We ran DFT-HSE06 on the gallium aluminum telluride GaAlTe₃ (Cc) and found that its theoretical smallest valence-to-conduction band separation at the same k-point is 1.85 eV, its theoretical SOC-corrected band gap is 1.22 eV and its theoretical minimum vertical band gap in the presence of SOC is 1.68 eV.